Relaxed structures from a DFT study of interstitial F at the Σ5 (310)[001] symmetric tilt grain boundary in rock-salt TiN

They can include metastable forms and reference structures, such as a clean host or a free molecule. Learned potentials proposed many of the starting structures, and made any amorphous part.

A periodic cell (FN76Ti76), relaxed in r2SCAN with the first 16 atoms held:
153
Lattice="4.2322 6.6917 0 -4.2322 6.6917 0 0 0 26.7021" pbc="T T T"
N -2.116 6.313 0.647
N 2.116 6.313 0.647
Ti 0 6.265 0.688
Ti 0 12.957 0.688
Ti -2.116 4.108 1.06
Ti 2.116 4.109 1.06
N 0 4.242 1.181
N 0 10.934 1.181
N 0 0.896 25.522
N 0 7.588 25.522
Ti -2.116 7.455 25.643
Ti 2.116 7.455 25.643
Ti 0 2.919 26.014
Ti 0 9.611 26.014
N -2.116 9.66 26.055
N 2.116 9.659 26.055
Ti 0.011 2.375 2.137
N -2.106 9.029 2.096
N 2.128 9.03 2.096
Ti 0.01 9.068 2.14
N 0.012 0.315 2.578
Ti -2.106 7.022 2.569
N 0.012 7.007 2.577
Ti 2.129 7.024 2.568
N -2.101 4.991 3.271
Ti 0.018 4.999 3.282
N 2.133 4.99 3.268
Ti 0.017 11.692 3.284
N 0.02 2.992 4.006
Ti -2.096 9.702 4.033
N 0.02 9.685 4.008
Ti 2.135 9.702 4.035
Ti 0.026 0.938 4.627
Ti 0.024 7.631 4.626
N -2.091 7.659 4.64
N 2.141 7.659 4.636
N 0.028 5.646 5.298
Ti -2.087 5.671 5.331
Ti 2.143 5.672 5.329
N 0.03 12.338 5.308
Ti 0.035 3.636 5.979
N -2.084 3.659 6.013
N 2.15 3.655 6.01
Ti 0.031 10.328 5.969
N 0.037 1.629 6.644
N 0.035 8.329 6.649
Ti -2.081 8.325 6.661
Ti 2.154 8.326 6.651
N -2.075 6.306 7.305
Ti 0.034 6.325 7.305
N 2.158 6.305 7.291
Ti 0.047 13.014 7.332
Ti -2.081 4.289 7.991
N 0.048 4.308 7.982
Ti 2.176 4.292 7.989
N 0.045 11.01 8.006
Ti 0.049 2.318 8.662
N -2.068 8.995 8.681
Ti 0.039 9.029 8.667
N 2.163 8.997 8.662
Ti 2.186 6.979 9.242
N 0.058 0.274 9.309
Ti -2.071 6.96 9.271
N 0.051 6.974 9.271
Ti 0.072 4.938 9.981
N 2.185 4.972 10.033
N -2.059 4.971 10.079
Ti 0.054 11.656 10.061
N 0.048 2.94 10.721
Ti 2.161 9.595 10.746
N 0.04 9.661 10.734
Ti -2.081 9.603 10.759
Ti 0.051 7.595 11.137
Ti 0.09 0.905 11.193
N 2.177 7.628 11.192
N -2.042 7.606 11.283
N 0.174 5.741 11.807
Ti 2.187 5.792 12.028
Ti -1.955 5.673 12.107
N 0.092 12.427 12.22
N -2.152 3.513 12.662
Ti -0.02 3.721 12.697
N 2.12 3.689 12.683
Ti 0.032 10.358 12.665
N -0.7 5.296 13.786
Ti -0.224 0.467 14.016
N 2.07 7.073 13.977
Ti 0.127 7.049 14.057
F -2.239 7.325 14.112
N -0.039 2.477 14.54
N -0.078 9.188 14.546
Ti 2.04 9.281 14.508
Ti -2.15 9.487 14.483
Ti -0.147 4.449 15.392
N -2.237 4.359 15.539
N 2.049 4.42 15.478
Ti -0.015 11.075 15.542
N -0.04 13.12 15.923
Ti 2.08 6.393 16.031
N -0.05 6.469 16.043
Ti -2.186 6.354 16.133
Ti -0.027 1.733 16.631
Ti -0.078 8.439 16.634
N -2.169 8.427 16.654
N 2.067 8.428 16.66
Ti -2.141 3.673 17.444
N -0.062 3.725 17.398
Ti 2.034 3.699 17.435
N -0.053 10.418 17.402
N -2.163 5.74 18.037
N 2.071 5.741 18.037
Ti -0.023 5.77 18.026
Ti -0.067 12.474 18.007
N -0.044 1.061 18.692
Ti -2.152 7.748 18.732
N -0.044 7.747 18.699
Ti 2.064 7.735 18.724
Ti -0.049 3.041 19.385
N -2.159 9.742 19.395
Ti -0.039 9.748 19.367
N 2.075 9.734 19.404
Ti -2.153 5.067 20.018
N -0.035 5.054 20.049
Ti 2.081 5.058 20.035
N -0.039 11.747 20.048
Ti -0.032 0.355 20.731
N -2.148 7.069 20.695
Ti -0.032 7.053 20.741
N 2.084 7.068 20.69
N -0.028 2.357 21.404
Ti -2.15 9.082 21.351
N -0.03 9.053 21.395
Ti 2.091 9.079 21.358
Ti -0.029 4.336 22.072
N -2.143 4.367 22.052
N 2.091 4.366 22.054
Ti -0.023 11.025 22.08
Ti -2.136 6.401 22.662
N -0.02 6.384 22.692
Ti 2.096 6.402 22.66
N -0.02 13.074 22.689
Ti -0.015 1.69 23.41
N -2.132 8.377 23.421
Ti -0.019 8.384 23.41
N 2.1 8.377 23.423
Ti -2.13 3.699 24.142
N -0.013 3.688 24.127
Ti 2.106 3.699 24.139
N -0.012 10.379 24.126
N -2.127 5.707 24.595
Ti -0.008 5.743 24.552
N 2.105 5.707 24.597
Ti -0.013 12.435 24.552

A slab (FN76Ti76), relaxed in r2SCAN with the first 16 atoms held:
153
Lattice="4.2322 6.6917 0 -4.2322 6.6917 0 0 0 38.44" pbc="T T F"
N 0.003 0.915 18.042
N 0.003 7.607 18.042
Ti -2.112 7.458 18.194
Ti 2.12 7.458 18.194
Ti 0.003 2.938 18.519
Ti 0.003 9.629 18.519
N -2.112 9.674 18.563
N 2.12 9.674 18.563
Ti 0.003 6.246 19.917
N -2.112 6.303 19.872
N 2.12 6.303 19.872
Ti 0.003 12.938 19.917
Ti -2.112 4.098 20.27
Ti 2.12 4.098 20.27
N 0.003 4.231 20.405
N 0.003 10.923 20.405
F 0.003 5.205 5.987
N -2.148 7.196 6.55
N 2.155 7.196 6.55
Ti 0.004 0.582 6.683
Ti 0.003 7.127 6.664
N 0.003 9.077 7.134
N 0.004 2.403 7.177
Ti -2.071 9.054 7.347
Ti 2.078 9.054 7.347
Ti 0.004 4.31 7.836
N -2.126 4.342 7.872
N 2.133 4.342 7.872
Ti 0.004 10.938 7.987
Ti -2.139 6.271 8.406
Ti 2.146 6.271 8.406
N 0.004 6.375 8.472
N 0.003 13.066 8.456
Ti 0.003 1.707 9.232
N -2.111 8.388 9.199
Ti 0.003 8.381 9.22
N 2.118 8.388 9.199
N 0.004 3.717 9.852
N 0.003 10.4 9.877
Ti -2.08 3.726 9.953
Ti 2.087 3.727 9.953
N -2.113 5.724 10.506
Ti 0.004 5.748 10.463
N 2.119 5.724 10.506
Ti 0.004 12.447 10.476
N 0.003 1.026 11.227
Ti -2.105 7.705 11.186
N 0.003 7.71 11.228
Ti 2.112 7.705 11.186
Ti 0.004 3.037 11.859
N -2.113 9.72 11.888
Ti 0.004 9.731 11.856
N 2.12 9.72 11.888
Ti -2.117 5.04 12.539
N 0.004 5.042 12.532
Ti 2.124 5.04 12.539
N 0.003 11.734 12.536
Ti 0.003 0.348 13.229
Ti 0.003 7.04 13.23
N -2.112 7.064 13.182
N 2.119 7.064 13.182
N 0.004 2.359 13.891
Ti -2.113 9.081 13.854
N 0.004 9.052 13.887
Ti 2.12 9.081 13.854
Ti 0.004 4.336 14.578
N -2.112 4.367 14.557
N 2.119 4.367 14.557
Ti 0.004 11.026 14.578
Ti -2.112 6.406 15.168
N 0.004 6.386 15.193
Ti 2.119 6.406 15.168
N 0.004 13.077 15.193
Ti 0.003 1.7 15.906
N -2.113 8.386 15.917
Ti 0.004 8.392 15.905
N 2.12 8.386 15.918
Ti -2.112 3.706 16.635
N 0.003 3.699 16.63
Ti 2.119 3.706 16.635
N 0.003 10.39 16.63
N -2.113 5.724 17.109
N 2.12 5.724 17.109
Ti 0.004 5.76 17.063
Ti 0.003 12.452 17.064
N -2.113 9.035 21.326
N 2.12 9.035 21.326
Ti 0.003 2.382 21.378
Ti 0.004 9.074 21.377
N 0.004 0.321 21.803
Ti -2.113 7.025 21.807
N 0.004 7.013 21.803
Ti 2.12 7.025 21.807
N -2.113 5.006 22.517
Ti 0.003 5.012 22.531
N 2.119 5.006 22.517
Ti 0.003 11.703 22.531
N 0.003 3.006 23.245
N 0.004 9.698 23.245
Ti -2.113 9.717 23.27
Ti 2.119 9.717 23.27
Ti 0.003 0.956 23.858
Ti 0.003 7.647 23.858
N -2.113 7.679 23.881
N 2.119 7.679 23.881
N 0.003 5.671 24.55
N 0.003 12.363 24.55
Ti -2.113 5.697 24.578
Ti 2.12 5.697 24.578
Ti 0.003 3.658 25.206
Ti 0.003 10.349 25.206
N -2.113 3.684 25.256
N 2.119 3.684 25.256
N 0.003 1.664 25.905
Ti -2.113 8.352 25.892
N 0.003 8.356 25.905
Ti 2.119 8.352 25.892
N -2.113 6.338 26.545
N 2.12 6.338 26.545
Ti 0.003 6.357 26.575
Ti 0.003 13.049 26.575
N 0.003 4.334 27.21
N 0.003 11.026 27.21
Ti -2.113 4.319 27.255
Ti 2.12 4.319 27.255
N -2.113 9.037 27.937
N 2.119 9.037 27.937
Ti 0.003 2.373 27.976
Ti 0.003 9.065 27.976
Ti -2.113 7.041 28.477
Ti 2.119 7.041 28.477
N 0.003 0.325 28.56
N 0.003 7.017 28.56
N -2.113 5.003 29.239
Ti 0.003 4.994 29.209
N 2.119 5.003 29.239
Ti 0.003 11.685 29.209
N 0.003 2.992 29.991
N 0.003 9.684 29.991
Ti -2.113 9.573 30.06
Ti 2.119 9.573 30.06
Ti 0.003 0.882 30.453
Ti 0.003 7.574 30.453
N -2.113 7.655 30.585
N 2.119 7.655 30.585
Ti -2.113 5.681 31.083
Ti 2.119 5.681 31.083
N 0.003 5.722 31.276
N 0.003 12.414 31.276
Ti 0.003 3.88 31.767
Ti 0.003 10.572 31.767
N -2.113 3.819 31.934
N 2.119 3.819 31.934

A slab (FN76Ti76), relaxed in r2SCAN with the first 16 atoms held:
153
Lattice="4.2322 6.6917 0 -4.2322 6.6917 0 0 0 38.44" pbc="T T F"
N 0.003 0.915 18.042
N 0.003 7.607 18.042
Ti -2.112 7.458 18.194
Ti 2.12 7.458 18.194
Ti 0.003 2.938 18.519
Ti 0.003 9.629 18.519
N -2.112 9.674 18.563
N 2.12 9.674 18.563
Ti 0.003 6.246 19.917
N -2.112 6.303 19.872
N 2.12 6.303 19.872
Ti 0.003 12.938 19.917
Ti -2.112 4.098 20.27
Ti 2.12 4.098 20.27
N 0.003 4.231 20.405
N 0.003 10.923 20.405
N -2.113 7.2 6.503
N 2.12 7.2 6.503
Ti 0.003 0.569 6.669
Ti 0.004 7.261 6.669
N 0.004 2.411 7.16
N 0.004 9.102 7.16
Ti -2.113 9.061 7.354
Ti 2.12 9.061 7.354
N -2.113 4.344 7.852
N 2.12 4.344 7.852
Ti 0.004 4.262 7.984
Ti 0.004 10.954 7.984
Ti -2.113 6.262 8.376
Ti 2.12 6.262 8.377
N 0.004 6.372 8.446
N 0.003 13.064 8.446
Ti 0.004 1.682 9.226
N -2.113 8.383 9.197
Ti 0.003 8.374 9.226
N 2.12 8.383 9.197
N 0.004 3.706 9.877
N 0.004 10.397 9.877
Ti -2.113 3.73 9.96
Ti 2.12 3.73 9.96
N -2.113 5.726 10.499
N 2.12 5.726 10.499
Ti 0.004 5.753 10.461
Ti 0.003 12.445 10.461
N 0.003 1.023 11.226
Ti -2.113 7.699 11.182
N 0.004 7.715 11.226
Ti 2.12 7.699 11.182
Ti 0.004 3.045 11.861
N -2.113 9.718 11.891
Ti 0.003 9.737 11.861
N 2.12 9.718 11.891
Ti -2.113 5.041 12.544
N 0.004 5.044 12.533
Ti 2.12 5.041 12.544
N 0.003 11.736 12.533
Ti 0.004 0.347 13.23
Ti 0.003 7.038 13.23
N -2.113 7.063 13.181
N 2.12 7.064 13.181
N 0.004 2.36 13.887
Ti -2.113 9.078 13.857
N 0.003 9.051 13.887
Ti 2.12 9.078 13.857
Ti 0.003 4.335 14.578
N -2.113 4.368 14.557
N 2.12 4.367 14.557
Ti 0.004 11.027 14.578
Ti -2.112 6.408 15.169
N 0.003 6.385 15.193
Ti 2.119 6.408 15.169
N 0.004 13.077 15.193
Ti 0.003 1.701 15.905
N -2.113 8.386 15.917
Ti 0.003 8.392 15.905
N 2.12 8.386 15.917
Ti -2.113 3.707 16.632
N 0.003 3.699 16.631
Ti 2.12 3.707 16.633
N 0.003 10.391 16.632
N -2.113 5.725 17.109
N 2.12 5.725 17.109
Ti 0.004 5.761 17.063
Ti 0.003 12.452 17.063
N -2.112 9.035 21.325
N 2.119 9.035 21.325
Ti 0.003 2.382 21.377
Ti 0.004 9.073 21.377
N 0.004 0.321 21.804
Ti -2.114 7.024 21.805
N 0.003 7.012 21.805
Ti 2.12 7.024 21.804
N -2.113 5.006 22.516
Ti 0.004 5.012 22.531
N 2.12 5.006 22.516
Ti 0.003 11.704 22.53
N 0.003 3.007 23.245
N 0.003 9.698 23.244
Ti -2.113 9.716 23.27
Ti 2.12 9.716 23.27
Ti 0.004 0.957 23.859
Ti 0.003 7.647 23.858
N -2.113 7.679 23.881
N 2.12 7.679 23.881
N 0.004 5.673 24.549
N 0.004 12.363 24.545
Ti -2.113 5.701 24.58
Ti 2.12 5.701 24.58
Ti 0.003 3.66 25.206
Ti 0.003 10.351 25.207
N -2.112 3.684 25.255
N 2.119 3.684 25.255
N 0.004 1.663 25.905
Ti -2.108 8.352 25.898
N 0.004 8.355 25.901
Ti 2.115 8.352 25.898
N -2.113 6.34 26.547
N 2.12 6.34 26.547
Ti 0.003 6.352 26.581
Ti 0.003 13.041 26.577
N 0.004 4.331 27.208
N 0.004 11.03 27.209
Ti -2.105 4.326 27.25
Ti 2.112 4.326 27.25
N -2.113 9.036 27.93
N 2.12 9.037 27.93
Ti 0.003 2.369 27.974
Ti 0.004 9.068 27.961
Ti -2.145 7.039 28.484
Ti 2.152 7.039 28.484
N 0.004 0.338 28.584
N 0.004 7.021 28.559
N -2.111 5.009 29.237
Ti 0.003 5.002 29.216
N 2.118 5.008 29.237
Ti 0.003 11.711 29.203
N 0.004 2.996 29.965
Ti -2.086 9.583 30.03
Ti 2.093 9.583 30.03
N 0.003 9.686 29.98
Ti 0.004 7.558 30.45
Ti 0.004 0.931 30.601
N -2.099 7.654 30.564
N 2.106 7.654 30.564
Ti -2.072 5.674 31.089
Ti 2.079 5.674 31.089
N 0.003 5.698 31.302
N 0.004 12.407 31.259
Ti 0.003 3.748 31.772
Ti 0.003 10.586 31.754
N -2.148 3.817 31.886
N 2.156 3.817 31.886
F 0.004 1.826 32.45
